Computed values

crystal; case; method; remark; hole conductivity effective mass (directional harmonic mean) [m₀]
zircon-type ScPO₄; uniaxially strained by +1.5% along [110], zero transverse strain; PBE; doubtful; 2.596